{"compound": "a parallel bilayer of MoSe2 in AbA BcB stacking", "system": "sites lettered from the bottom, anions in capitals, in an applied vertical field D/ε0, positive upward, atoms held fixed, steps are vacuum above minus below, without the applied field's own drop", "method": "rev-vdW-DF2", "remark": "not checked against measurements", "electrostatic potential step at -2 V/nm [mV]": -2330.2, "electrostatic potential step at -1 V/nm [mV]": -1192.2, "electrostatic potential step at -0.4 V/nm [mV]": -509.6, "electrostatic potential step at 0 V/nm [mV]": -54.5, "electrostatic potential step at 0.4 V/nm [mV]": 400.7, "electrostatic potential step at 1 V/nm [mV]": 1083.0}
{"compound": "van der Waals stack of two oppositely oriented PtS2 monolayers in the AbC AcB arrangement", "system": "sites lettered from the bottom, anions in capitals, in an applied vertical field D/ε0, positive upward, atoms held fixed, steps are vacuum above minus below, without the applied field's own drop", "method": "LDA", "remark": "not checked against measurements", "electrostatic potential step at -2 V/nm [mV]": -1674.2, "electrostatic potential step at -1 V/nm [mV]": -767.0, "electrostatic potential step at -0.4 V/nm [mV]": -222.8, "electrostatic potential step at 0 V/nm [mV]": 139.9, "electrostatic potential step at 0.4 V/nm [mV]": 502.6, "electrostatic potential step at 1 V/nm [mV]": 1046.6}
{"compound": "AbA-BcB-CaC-AbA stacked 4-layer MoS2", "system": "sites lettered from the bottom, anions in capitals, in an applied vertical field D/ε0, positive upward, atoms held fixed, steps are vacuum above minus below, without the applied field's own drop", "method": "LDA", "remark": "not checked against measurements", "electrostatic potential step at -2 V/nm [mV]": -4418.2, "electrostatic potential step at -1 V/nm [mV]": -2334.3, "electrostatic potential step at -0.4 V/nm [mV]": -1084.3, "electrostatic potential step at 0 V/nm [mV]": -250.9, "electrostatic potential step at 0.4 V/nm [mV]": 582.6, "electrostatic potential step at 1 V/nm [mV]": 1832.6}
{"compound": "van der Waals stack of two oppositely oriented HfS2 monolayers in the AbC AcB arrangement", "system": "sites lettered from the bottom, anions in capitals, in an applied vertical field D/ε0, positive upward, atoms held fixed, steps are vacuum above minus below, without the applied field's own drop", "method": "HSE06 on r2SCAN+rVV10 geometries", "remark": "not checked against measurements", "electrostatic potential step at -2 V/nm [mV]": -1814.1, "electrostatic potential step at 0 V/nm [mV]": 24.3, "electrostatic potential step at 2 V/nm [mV]": 1863.3}
{"compound": "a parallel bilayer of WS2 on MoS2 in AbA CaC stacking", "system": "sites lettered from the bottom, anions in capitals, strained to a common lattice, in an applied vertical field D/ε0, positive upward, atoms held fixed, steps are vacuum above minus below, without the applied field's own drop", "method": "LDA", "remark": "not checked against measurements", "electrostatic potential step at -2 V/nm [mV]": -1944.1, "electrostatic potential step at -1 V/nm [mV]": -909.8, "electrostatic potential step at -0.4 V/nm [mV]": -289.3, "electrostatic potential step at 0 V/nm [mV]": 124.4, "electrostatic potential step at 0.4 V/nm [mV]": 538.0, "electrostatic potential step at 1 V/nm [mV]": 1158.7}
{"compound": "van der Waals stack of two oppositely oriented SnS2 monolayers in the AbC AcB arrangement", "system": "sites lettered from the bottom, anions in capitals, in an applied vertical field D/ε0, positive upward, atoms held fixed, steps are vacuum above minus below, without the applied field's own drop", "method": "LDA", "remark": "not checked against measurements", "electrostatic potential step at -2 V/nm [mV]": -1927.7, "electrostatic potential step at -1 V/nm [mV]": -950.6, "electrostatic potential step at -0.4 V/nm [mV]": -364.5, "electrostatic potential step at 0 V/nm [mV]": 26.3, "electrostatic potential step at 0.4 V/nm [mV]": 417.2, "electrostatic potential step at 1 V/nm [mV]": 1003.3}
{"compound": "a 3-layer stack of H-MoTe2 in AbA CaC AbA stacking", "system": "sites lettered from the bottom, anions in capitals, in an applied vertical field D/ε0, positive upward, atoms held fixed, steps are vacuum above minus below, without the applied field's own drop", "method": "LDA", "remark": "not checked against measurements", "electrostatic potential step at -2 V/nm [mV]": -3795.2, "electrostatic potential step at -1 V/nm [mV]": -1898.9, "electrostatic potential step at -0.4 V/nm [mV]": -759.7, "electrostatic potential step at 0 V/nm [mV]": 0.0, "electrostatic potential step at 0.4 V/nm [mV]": 759.6, "electrostatic potential step at 1 V/nm [mV]": 1898.9}
{"compound": "4-layer stack of InSe in AbbA BccB AbbA BccB stacking", "system": "sites lettered from the bottom, anions in capitals, in an applied vertical field D/ε0, positive upward, atoms held fixed, steps are vacuum above minus below, without the applied field's own drop", "method": "LDA", "remark": "not checked against measurements", "electrostatic potential step at -2 V/nm [mV]": -5881.1, "electrostatic potential step at -1 V/nm [mV]": -2945.0, "electrostatic potential step at -0.4 V/nm [mV]": -1185.5, "electrostatic potential step at 0 V/nm [mV]": -12.6, "electrostatic potential step at 0.4 V/nm [mV]": 1160.5, "electrostatic potential step at 1 V/nm [mV]": 2920.0}
{"compound": "two-layer GaS in parallel orientation (lower layer AbbA, upper layer BccB)", "system": "sites lettered from the bottom, anions in capitals, in an applied vertical field D/ε0, positive upward, atoms held fixed, steps are vacuum above minus below, without the applied field's own drop", "method": "rev-vdW-DF2", "remark": "not checked against measurements", "electrostatic potential step at -2 V/nm [mV]": -2569.6, "electrostatic potential step at -1 V/nm [mV]": -1292.7, "electrostatic potential step at -0.4 V/nm [mV]": -527.0, "electrostatic potential step at 0 V/nm [mV]": -16.5, "electrostatic potential step at 0.4 V/nm [mV]": 494.0, "electrostatic potential step at 1 V/nm [mV]": 1259.7}
{"compound": "AbA/BcB/CaC-stacked 3-layer WS2", "system": "sites lettered from the bottom, anions in capitals, in an applied vertical field D/ε0, positive upward, atoms held fixed, steps are vacuum above minus below, without the applied field's own drop", "method": "r2SCAN+rVV10", "remark": "not checked against measurements", "electrostatic potential step at -2 V/nm [mV]": -3167.2, "electrostatic potential step at -1 V/nm [mV]": -1637.4, "electrostatic potential step at -0.4 V/nm [mV]": -719.8, "electrostatic potential step at 0 V/nm [mV]": -107.9, "electrostatic potential step at 0.4 V/nm [mV]": 503.9, "electrostatic potential step at 1 V/nm [mV]": 1421.5}
{"compound": "AcBbA BcCaB-stacked α-In2Se3 bilayer with the fourfold-coordinated sides facing inward", "system": "sites lettered from the bottom, anions in capitals, in an applied vertical field D/ε0, positive upward, atoms held fixed, steps are vacuum above minus below, without the applied field's own drop", "method": "LDA", "remark": "not checked against measurements", "electrostatic potential step at -2 V/nm [mV]": -3426.6, "electrostatic potential step at -1 V/nm [mV]": -1719.7, "electrostatic potential step at -0.4 V/nm [mV]": -696.1, "electrostatic potential step at 0 V/nm [mV]": -13.6, "electrostatic potential step at 0.4 V/nm [mV]": 668.8, "electrostatic potential step at 1 V/nm [mV]": 1692.8}
{"compound": "an antiparallel bilayer of SnSe2 in AbC AcB stacking", "system": "sites lettered from the bottom, anions in capitals, in an applied vertical field D/ε0, positive upward, atoms held fixed, steps are vacuum above minus below, without the applied field's own drop", "method": "HSE06 on r2SCAN+rVV10 geometries", "remark": "not checked against measurements", "electrostatic potential step at -2 V/nm [mV]": -2091.7, "electrostatic potential step at 0 V/nm [mV]": 14.5, "electrostatic potential step at 2 V/nm [mV]": 2120.8}
{"compound": "3-layer stack of BN in Ab Bc Ca stacking", "system": "sites lettered from the bottom, anions in capitals, in an applied vertical field D/ε0, positive upward, atoms held fixed, steps are vacuum above minus below, without the applied field's own drop", "method": "r2SCAN+rVV10", "remark": "not checked against measurements", "electrostatic potential step at -2 V/nm [mV]": -996.1, "electrostatic potential step at -1 V/nm [mV]": -379.4, "electrostatic potential step at -0.4 V/nm [mV]": -9.2, "electrostatic potential step at 0 V/nm [mV]": 237.7, "electrostatic potential step at 0.4 V/nm [mV]": 484.6, "electrostatic potential step at 1 V/nm [mV]": 855.1}
{"compound": "SeWS/SWSe bilayer of Janus WSSe in the AbA BcB configuration", "system": "sites lettered from the bottom, anions in capitals, in an applied vertical field D/ε0, positive upward, atoms held fixed, steps are vacuum above minus below, without the applied field's own drop", "method": "HSE06 on r2SCAN+rVV10 geometries", "remark": "not checked against measurements", "electrostatic potential step at -2 V/nm [mV]": -2166.7, "electrostatic potential step at 0 V/nm [mV]": -57.0, "electrostatic potential step at 2 V/nm [mV]": 2052.4}
{"compound": "SMoSe/SeMoS bilayer of Janus MoSSe in the AbA BcB configuration", "system": "sites lettered from the bottom, anions in capitals, in an applied vertical field D/ε0, positive upward, atoms held fixed, steps are vacuum above minus below, without the applied field's own drop", "method": "r2SCAN+rVV10", "remark": "not checked against measurements", "electrostatic potential step at -2 V/nm [mV]": -2169.3, "electrostatic potential step at -1 V/nm [mV]": -1102.5, "electrostatic potential step at -0.4 V/nm [mV]": -462.8, "electrostatic potential step at 0 V/nm [mV]": -36.1, "electrostatic potential step at 0.4 V/nm [mV]": 390.5, "electrostatic potential step at 1 V/nm [mV]": 1030.1}